Mg2CdZnO4 in Pm, no. 6; r2SCAN meta-GGA; harmonic average of the effective mass of holes over crystal directions 0.988 mₑ
CdF2, ultrathin sheet, in-plane εxx = εyy = +1%; PW91 (remark: doubtful); harmonic average of the effective mass of holes over crystal directions 3.402 mₑ
NaCl-type NaBr, ε_biax = -2.4% in the (001) plane; AM05; harmonic average of the effective mass of holes over crystal directions 0.990 mₑ; strain energy 5.783 meV atom⁻¹; mean in-plane stress (negative in compression) -1.247 GPa
Pb2ZrTiO6 in P4mm, no. 99, under uniaxial strain of +0.75% in the [100] direction; DFT (PBEsol) (remark: doubtful); harmonic average of the effective mass of holes over crystal directions 0.503 mₑ
AlGa2N3 in Fmm2, no. 42; r²SCAN+rVV10; harmonic average of the effective mass of holes over crystal directions 0.959 mₑ
Si5GeN8 in Cc, -2.4% uniaxial strain along [100]; revPBE+D3(BJ) (remark: doubtful); harmonic average of the effective mass of holes over crystal directions 1.487 mₑ
KScHf2O6 in Amm2, no. 38, at a pressure of 10 GPa; r2SCAN meta-GGA; harmonic average of the effective mass of holes over crystal directions 1.695 mₑ
MgGeN2 in P21/c, no. 14, ε_biax = +1% in the (010) plane; revTPSS (remark: doubtful); harmonic average of the effective mass of holes over crystal directions 0.916 mₑ